First-principles data

Compound; Space group; Case; observed; Functional; Remark; Surface energy [J/m2]
NbC(110) surface; F-43m, #216; film 6.8 angstroms in thickness; NbC (Fm-3m): mean surface energy 2.35 J/m²; DFT-PBE; doubtful: it includes the strain energy of another functional's geometry; 1.92
FeB-type TiSi(100) surface; Pnma, #62; film 16.3 angstroms in thickness; -; DFT-r2SCAN; doubtful: it includes the strain energy of another functional's geometry; 2.46